Calculated properties

[PET-OMAD-S+D3(BJ) (machine-learned potential)] Zr₂Hf₂S₇Se in Cm: bulk modulus = 49 GPa
[PBEsol] InNi₂Co₂Sb (112̄0) in P6̄m2, 8.5 Å thick (remark: not the ground state): net magnetic moment = 0.49 μB/atom